First-principles data

At the DFT-PBEsol level, Si-site Sb at the symmetric tilt grain boundary with (112) boundary plane and [1-10] tilt axis in C11b MoSi2 (one solute per 0.82 nm² of boundary area) (remark: not checked against measurements; the solute relaxes over 1 Å off that site) shows a segregation energy from a substitutional site in bulk MoSi2 (negative if bound) (most stable site) of -0.99 eV.